Ta3CrMo2Co3Pt3 in P-1 by LDA -> D(E) averaged from about 0.4 eV below to about 0.4 eV above E_F 0.852 states/eV per atom, near-E_F spin polarization 1.90 %, largest single-site spin moment (m_max) 0.346 Bohr magnetons
FeCo2Ni5 in P2/m by HSE06 -> D(E) averaged from about 0.4 eV below to about 0.4 eV above E_F 0.330 states/eV per atom, near-E_F spin polarization -34.79 %, largest single-site spin moment (m_max) 3.373 Bohr magnetons, excess enthalpy over a mechanical mixture of P2/m Co3Ni5 and P2/m Fe3Ni5 -31.77 meV atom⁻¹
Mg2OsRuO8 in P2, No. 3 by PBEsol -> D(E) averaged from about 0.4 eV below to about 0.4 eV above E_F 0.501 states/eV per atom, near-E_F spin polarization -0.45 %, largest single-site spin moment (m_max) 0.839 Bohr magnetons
AlB2-type TiB2 in P6/mmm by LDA -> D(E) averaged from about 0.4 eV below to about 0.4 eV above E_F 0.128 states/eV per atom